{"compound": "(100)-oriented GaCuSrSi2 surface", "space_group": "I-4m2, No. 119", "system": "8.5 Å slab", "method": "HSEsol", "work function φ [eV]": 3.62}
{"compound": "Al4NiSc", "space_group": "P2_1/m, No. 11", "system": "Hg atom occupying an Al lattice site (Hg_Al) (4-fold site), 1/16 substitution", "method": "PBEsol", "mean density of states in a window of roughly ±0.4 eV centred on EF [states/eV per atom]": 0.344}
{"compound": "(110)-oriented GaZn2Ti3 surface", "space_group": "P4/mmm, No. 123", "system": "4.0 Å slab", "method": "r2SCAN", "mean density of states in a window of roughly ±0.2 eV centred on EF [states/eV per atom]": 1.631}
{"compound": "Nb13Ti3", "space_group": "Amm2, No. 38", "system": "Hf atom occupying a Nb lattice site (Hf_Nb) (site 2 of 7), doped with 7.69% hafnium", "method": "optB86b-vdW", "mean density of states in a window of roughly ±0.4 eV centred on EF [states/eV per atom]": 1.527}
{"compound": "FeAg2GeSe4", "space_group": "Pmn2_1, No. 31", "system": "neutral Se vacancy defect (v_Se) (site 3 of 3), 32-atom simulation cell, with respect to the elemental phases", "method": "r2SCAN", "remark": "doubtful: it includes the strain energy of another functional's geometry", "formation enthalpy [eV]": 2.02}
{"compound": "Ru2CoNi2Al5", "space_group": "P4mm", "system": "neutral Ni vacancy (14-fold site), 40-atom cell, from the pure elements", "method": "PET-OMat-S (machine-learned potential)", "formation enthalpy [eV]": 1.54}
{"compound": "Pd3K2Se4", "space_group": "Fddd, No. 70", "system": "neutral He interstitial (He_i), 36-atom simulation cell, with respect to the elemental phases", "method": "r2SCAN+D3(BJ)-ATM", "formation enthalpy [eV]": 0.48}
{"compound": "IrMoNbZr", "space_group": "F-43m, No. 216", "method": "PBEsol", "mean density of states in a window of roughly ±0.4 eV centred on EF [states/eV per atom]": 0.492, "G_Hill [GPa]": 99.10, "E_VRH [GPa]": 259.4, "c11 [GPa]": 398.5, "c12 [GPa]": 139.5, "c44 [GPa]": 82.77}
{"compound": "(10-10)-oriented NbTa2 surface", "space_group": "P-3m1, No. 164", "system": "8.0 Å slab", "method": "PBEsol", "surface energy per unit area [J/m^2]": 2.95}
{"compound": "Zn2CaRb2Se2S2", "space_group": "Cm, No. 8", "method": "r2SCAN", "remark": "doubtful", "direction-averaged hole mass mh (harmonic mean) [m0]": 0.887}
{"compound": "MgPbBr4", "space_group": "P2/m", "system": "Sn substituting for Pb, 1 in 4", "method": "HSE06+D3(BJ)", "calculated largest spacing between adjacent energy levels near the Fermi level [eV]": 3.442, "calculated energy gap between occupied and unoccupied states [eV]": 3.442}
{"compound": "CoMn3", "space_group": "P6_3/mmc, No. 194", "method": "LDA (VWN)", "mean density of states in a window of roughly ±0.2 eV centred on EF [states/eV per atom]": 1.126}
{"compound": "B5N3PAs", "space_group": "Imm2, No. 44", "system": "neutral B-on-N antisite (B_N) (site 1 of 3), 50 atoms per supercell", "method": "HSE06", "calculated largest spacing between adjacent energy levels near the Fermi level [eV]": 0.682, "calculated energy gap between occupied and unoccupied states [eV]": 0.000}
{"compound": "(010)-oriented NiHf2P surface", "space_group": "P2_1/m, No. 11", "system": "5.3 Å slab", "method": "r2SCAN", "work function φ [eV]": 3.62}
{"compound": "InMg7", "space_group": "C2/m, No. 12", "system": "neutral Mg vacancy defect (v_Mg) (next to 2 In and 10 Mg), 32-atom supercell, In-rich conditions", "method": "mBEEF", "remark": "doubtful: it includes the strain energy of another functional's geometry", "formation enthalpy [eV]": 0.79}
{"compound": "Ga5ZnCu9Y3", "space_group": "C2/c, No. 15", "system": "distant dopant pair", "method": "r2SCAN", "mean density of states in a window of roughly ±0.4 eV centred on EF [states/eV per atom]": 0.444, "pairwise interaction energy ΔE_int (positive = repulsive) [eV]": -0.005}
{"compound": "In2AlPdRhPtZr3", "space_group": "Pm, No. 6", "method": "r2SCAN", "B0 [GPa]": 144}
{"compound": "Mo2WS6", "space_group": "Cm, No. 8", "method": "PBEsol+DMFT", "calculated VBM–CBM gap [eV]": 0.87}
{"compound": "In8Au3Pd2", "space_group": "Cmmm, No. 65", "method": "LDA", "E_form [eV atom⁻¹]": -0.28}
{"compound": "diiron nitride (Fe2N)", "space_group": "P-31m, No. 162", "system": "Al atom occupying a Fe lattice site (Al_Fe), doped with 5.56% aluminum", "method": "PBEsol", "unit cell dimension a [angstrom]": 4.658, "c lattice constant [angstrom]": 4.319, "average of the 3 shortest interatomic distances from the doping site [angstrom]": 1.982, "volume change per atom [%]": 0.258}
{"compound": "VCo4Al5", "space_group": "P4/mmm", "method": "PBEsol", "B0 [GPa]": 182}
{"compound": "InNiRhMg", "space_group": "F-43m, No. 216", "system": "neutral H interstitial (H_i), 32-atom simulation cell, with respect to the elemental phases", "method": "HSE06", "remark": "doubtful: it includes the strain energy of another functional's geometry", "formation enthalpy [eV]": 0.36}
{"compound": "Ti3Zr3Ge2Si", "space_group": "P31m, No. 157", "system": "neutral Ge vacancy defect (v_Ge), 27 atoms per supercell", "method": "r2SCAN+D3(BJ)-ATM", "mean density of states in a window of roughly ±0.4 eV centred on EF [states/eV per atom]": 0.661}
{"compound": "CrZrVHfN4", "space_group": "Pmm2, No. 25", "method": "TM", "remark": "doubtful: the cell and its end members may not have kept one structure", "ΔH_mix relative to Hf2ZrCrN4 (Pmmm) and V2ZrCrN4 (Pmmm) [meV per atom]": -41.76}